Th2SnPo (P-6m2) by DFT (r2SCAN) => net magnetic moment 0.00 μB/atom